| formula | symmetry | functional | result |
|---|---|---|---|
| ZrGe8Si15S48 | P1 | r2SCANh | calculated band gap with spin-orbit coupling 2.74 eV; density 2.63 g/cm³; energy above competing phases 83 meV/atom |
| Ba4Zr3TiO12 | P4/mmm | r²SCAN | net moment 0.00 μB/atom |